Simulation summary

| compound | space group | method | E_form [eV atom⁻¹] | experiment |
|---|---|---|---|---|
| trigonal Ni2Pd5 | P-3 | r2SCAN meta-GGA | -0.01 | - |
| KLi2Al3Si2O10 | C2 | r2SCAN meta-GGA | -2.95 | - |
| orthorhombic Sc4GeSe2 | Cmcm | r2SCAN meta-GGA | -1.32 | - |
| ThCr2Si2-type LaCo2P2 | - | r2SCAN meta-GGA | -1.01 | - |
| cubic pyrochlore Ca2Ta2O7 | - | HSEsol | -3.21 | - |
| monoclinic Ba2MgIn2Se6 | C2/m | r2SCAN+rVV10 | -1.44 | - |
| monoclinic SrYMgTaO6 | Pc | r2SCAN meta-GGA | -3.39 | - |
| triclinic Ca43Sc6Al17 | P1 | r2SCAN meta-GGA | -0.14 | - |
| cubic NaTlCu12Al16Th2O48 | F23 | r2SCAN meta-GGA | -2.24 | - |
| cubic ordered Rb0.5Li0.5Ba0.5Ca0.5H3 | F-43m | r2SCAN meta-GGA | -0.49 | - |
| monoclinic ordered In0.5Al0.5F2 | Cc | r2SCAN meta-GGA | -3.20 | - |
| trigonal Hg4Zr11N10 | P-3m1 | r2SCAN meta-GGA | -1.57 | - |
| MgCO3 | Pnma | r2SCAN+rVV10 | -2.22 | MgCO3 (R-3c): formation enthalpy = -1096 kJ/mol, or -2.272 eV/atom (298 K) |
| SnGeO3 | R-3 | DFT (PBEsol) | -1.60 | - |
| Ir2ZnGe2 | P-4c2 | r2SCAN meta-GGA | -0.29 | - |
| hexagonal CsNbTe3 | P6_3/mmc | r2SCAN+rVV10 | -0.77 | - |
| monoclinic PdAl2F8 | C2/m | r2SCAN meta-GGA | -3.15 | - |
| monoclinic Pb17PdTi6O36 | Cm | r2SCAN+rVV10 | -1.72 | - |
| BiInO3 | I4/m | r2SCAN meta-GGA | -1.41 | - |
| tetragonal NiSc2O4 | P4_122 | r2SCAN+U | -3.09 | - |
| rhombohedral Al2TaN4H2 | R-3m | r2SCAN meta-GGA | -1.08 | - |
| triclinic CoAu7As16 | P1 | r2SCAN meta-GGA | -0.01 | - |
| tetragonal Rb2TcO4 | I4/mmm | r2SCAN meta-GGA | -1.72 | - |
| Sn2Nb3O9 | I23 | r2SCAN meta-GGA | -2.33 | - |
| monoclinic Ba5Sn2O9 | C2 | r2SCAN meta-GGA | -2.62 | - |
| orthorhombic Zn2In2Al7P9 | Imm2 | r2SCAN+rVV10 | -0.51 | - |
| orthorhombic TiO2 | Pbcn | r2SCAN meta-GGA | -3.27 | TiO2 (phase not stated): formation enthalpy = -939.7 kJ/mol, or -3.246 eV/atom (298.15 K) |
| orthorhombic TiTaS4 | Pmc2_1 | rev-vdW-DF2 | -1.26 | - |
| monoclinic ordered ZnZr0.5Ti0.5N2 | Pc | HSE06 hybrid DFT | -0.96 | - |
| rhombohedral Zr3N4 | R-3m | DFT (PBEsol) | -1.58 | - |
| monoclinic ordered CaHf0.5Ti0.5O3 | P2_1/c | PBE0 | -3.38 | - |
| Nd4CuAl3O12 | P-1 | r2SCAN meta-GGA | -3.21 | - |